r2SCAN+rVV10 with HSE06 band edges run on Fm-3m NaBr(100) on Imma Zn2SnO4(100) [spinel (110)], fit 3 finished: valence band step from Zn2SnO4 to NaBr = -0.146 eV, conduction band step from Zn2SnO4 to NaBr = 2.38 eV